DFT results

Q: What does ωB97M-V/SMD//B3LYP-D4 give for the second transition state for Si–O bond breaking in SiO$_2$ wet etching by aqueous F⁻ (cluster model Si(OSiH$_3$)(OH)$_2$-OSiH$_3$) (2 further explicit waters, etchant at 1 mol/L, associative path; at this point: Si-O breaks)?
A: The bond order (Wiberg) of the Si–O linkage to the departing fragment is 0.19, the partial charge on the central Si from IAO population analysis is 1.94 e and the charge of the departing O atom in the intrinsic atomic orbital basis is -1.03 e.